Calculated properties

La6CuTe2 in P-62m, no. 189 by r2SCAN+rVV10 => magnetisation 0.022 T, spin polarisation at Fermi level -14 %